bare (0001) face of ruthenium, reaction Hf(NEtMe)4 → C12H31HfN4* + H* (by C-H scission; Hf(NEtMe)4 = tetrakis(ethylmethylamido)hafnium) at a full inhibitor layer of acetylacetone (enol) (bound by Hacac → C5H7O2* + ½ H2; 2.5 per nm²), supercell area 1.57 nm², p_gas = 10 Pa by transition-state theory on r2SCAN+rVV10 (remark: not checked against measurements; a product has no bond to the surface, and might desorb; an unconfirmed saddle; assumes that the H is carried off; the inhibitors move aside, over an unknown barrier; with estimated vibrations) => base-10 logarithm of the per-site net rate in s⁻¹ at 150 °C, assuming no competing reactions -12.2, base-10 logarithm of the per-site net rate in s⁻¹ at 250 °C, assuming no competing reactions -11.2, base-10 logarithm of the per-site net rate in s⁻¹ at 350 °C, assuming no competing reactions -10.5
amorphous SiO2 with 4.1 OH per nm², reaction [C4H12NSi]* + Mo(PhEt)2 → [C4H12NSi]Mo(PhEt)* + PhEt (Mo(PhEt)2 = bis(ethylbenzene)molybdenum) at a full inhibitor layer of bis(dimethylamino)dimethylsilane (bound by SiMe2(NMe2)2 + H* → SiC4H12N* + C2H7N; 2.1 per nm²), less one molecule per cell,, 1.45 nm² cell, gas at 10 Pa by transition-state theory on r2SCAN+rVV10 (remark: not checked against measurements; a lower path may exist; from a constrained structure, not a true saddle; one patch of a glass that a learned potential made; the reference layer relaxed to a lower form; the slab has a lower form; with estimated vibrations) => base-10 logarithm of the per-site net rate in s⁻¹ at 150 °C, assuming no competing reactions -22.5, base-10 logarithm of the per-site net rate in s⁻¹ at 250 °C, assuming no competing reactions -18.6, base-10 logarithm of the per-site net rate in s⁻¹ at 350 °C, assuming no competing reactions -15.9
amorphous HfO2 with 6.7 OH per nm², reaction C3H9OSi* + H* → C3H10OSi at a full inhibitor layer of methoxytrimethylsilane (bound by SiMe3(OMe) + H* → SiC3H9* + CH4O; 2.5 per nm²), 1.19 nm² cell by transition-state theory on HSE06-D3(BJ)//r2SCAN+rVV10 (remark: r2SCAN+rVV10 missed its lab check on layers' densities and losses; one patch of a glass that a learned potential made) => base-10 logarithm of the per-site net rate in s⁻¹ at 150 °C, assuming no competing reactions -8.2, base-10 logarithm of the per-site net rate in s⁻¹ at 250 °C, assuming no competing reactions -3.1, base-10 logarithm of the per-site net rate in s⁻¹ at 350 °C, assuming no competing reactions 0.2, base-10 logarithm of the per-site net rate in s⁻¹ at 450 °C, assuming no competing reactions 2.7
amorphous Al2O3 with 7.2 OH per nm², reaction MoCl5 → MoCl4* + Cl* at a full inhibitor layer of butanoic acid (bound by nPrCOOH + OH* → C4H7O2* + H2O; 4.5 per nm²), 1.11 nm² cell, gas at 10 Pa by transition-state theory on HSE06-D3(BJ)//r2SCAN+rVV10 (remark: not checked against measurements; from a constrained structure, not a true saddle; one patch of a glass that a learned potential made; the final products' energy is unknown; the slab has a lower form; with estimated vibrations) => base-10 logarithm of the per-site net rate in s⁻¹ at 250 °C, assuming no competing reactions -28.8, base-10 logarithm of the per-site net rate in s⁻¹ at 400 °C, assuming no competing reactions -22.9, base-10 logarithm of the per-site net rate in s⁻¹ at 550 °C, assuming no competing reactions -19.2
bare (110) face of molybdenum, reaction [C4H9O3P]H* + HfCl4 → [C4H9O3P]HfCl3* + HCl at a full inhibitor layer of butylphosphonic acid (bound by BuPO3H2 → PC4H10O3* + ½ H2; 5.9 per nm²), less one molecule per cell,, supercell area 1.54 nm², p_gas = 10 Pa by transition-state theory on r2SCAN+rVV10 (remark: not checked against measurements; a higher saddle may lie on the way; a lower path may exist; the reference layer relaxed to a lower form; with estimated vibrations) => base-10 logarithm of the per-site net rate in s⁻¹ at 150 °C, assuming no competing reactions -23.4, base-10 logarithm of the per-site net rate in s⁻¹ at 250 °C, assuming no competing reactions -19.0, base-10 logarithm of the per-site net rate in s⁻¹ at 350 °C, assuming no competing reactions -16.0
bare (110) face of tungsten, reaction iPrOH → OiPr* + H* (by O-H scission; iPrOH = isopropanol), supercell area 1.13 nm², p_gas = 10 Pa by transition-state theory on optB88-vdW//r2SCAN+rVV10 (remark: r2SCAN+rVV10 missed its lab check on sticking probabilities) => base-10 logarithm of the per-site net rate in s⁻¹ at 150 °C, assuming no competing reactions 4.5, base-10 logarithm of the per-site net rate in s⁻¹ at 250 °C, assuming no competing reactions 4.5, base-10 logarithm of the per-site net rate in s⁻¹ at 350 °C, assuming no competing reactions 4.4, base-10 logarithm of the per-site net rate in s⁻¹ at 450 °C, assuming no competing reactions 4.4
β-Si3N4(0001) slab carrying 6.0 OH and 6.0 NH surface groups per nm², reaction OH* + EtOH → OEt* + H2O (EtOH = ethanol), supercell area 1.50 nm², p_gas = 10 Pa by transition-state theory on HSE06-D3(BJ)//r2SCAN+rVV10 (remark: r2SCAN+rVV10 missed its lab check on sticking probabilities; the slab has a lower form) => base-10 logarithm of the per-site net rate in s⁻¹ at 150 °C, assuming no competing reactions -18.0, base-10 logarithm of the per-site net rate in s⁻¹ at 250 °C, assuming no competing reactions -14.7, base-10 logarithm of the per-site net rate in s⁻¹ at 350 °C, assuming no competing reactions -12.4, base-10 logarithm of the per-site net rate in s⁻¹ at 450 °C, assuming no competing reactions -10.7
amorphous Ta2O5 with 4.7 OH/nm², reaction O-H* + MoO2Cl2 → O-MoO2Cl* + HCl at a full inhibitor layer of (dimethylamino)trimethylsilane (bound by SiMe3(NMe2) + H* → SiC3H9* + C2H7N; 3.9 per nm²), supercell area 1.27 nm², p_gas = 10 Pa by transition-state theory on rev-vdW-DF2//r2SCAN+rVV10 (remark: not checked against measurements; from a constrained structure, not a true saddle; one patch of a glass that a learned potential made; the constraint may raise the top; the slab has a lower form; the true top may be higher; with estimated vibrations) => base-10 logarithm of the per-site net rate in s⁻¹ at 250 °C, assuming no competing reactions -24.4, base-10 logarithm of the per-site net rate in s⁻¹ at 400 °C, assuming no competing reactions -19.3, base-10 logarithm of the per-site net rate in s⁻¹ at 550 °C, assuming no competing reactions -16.1